[HSE06+rVV10 on r²SCAN+rVV10 geometries] single Cs atom on free-standing graphene with a six-atom vacancy (one ring removed) whose 6 edge atoms are substituted by O (remark: the same calculation in r2SCAN+rVV10 missed its lab check): adsorption energy at the most stable site, relative to the isolated atom (positive = bound) = 2.24 eV, transition-state energy for penetration relative to the free atom = -1.99 eV, energy relative to an adatom on the pristine sheet at its deepest site = -0.59 eV, transition-state energy of through-layer migration, adatom on the pristine layer as reference = -0.34 eV
[transition-state theory on PBE0-D3(BJ)] the gas-phase reaction GeH3(OSiMe3) → GeH2 + SiMe3(OH) (remark: not checked against measurements): log10(k∞/s⁻¹) at 200 °C = -13.0, log10(k∞/s⁻¹) at 300 °C = -8.4, log10(k∞/s⁻¹) at 400 °C = -5.2